DFT results

crystal  case  method  remark  log₁₀ k at 100 °C (barrier crossing, k in s⁻¹)  log₁₀ k at 200 °C (barrier crossing, k in s⁻¹)  log₁₀ k at 300 °C (barrier crossing, k in s⁻¹)  log₁₀ k at 400 °C (barrier crossing, k in s⁻¹)
α-cristobalite SiO2(101) with 4.9 single silanols per nm²  reaction O-Zr(NEtMe)3* → O-Zr(NEtMe)(NMeCHMe)* + HNEtMe (hydrogen transfer between ligands; following O-H* + Zr(NEtMe)4 → O-Zr(NEtMe)3* + HNEtMe; the grafted Zr is bonded to one O and one OH of the surface), 1.63 nm² cell  transition-state theory on RPBE//r2SCAN+rVV10  not checked against measurements  -4.2  -0.5  1.8  3.5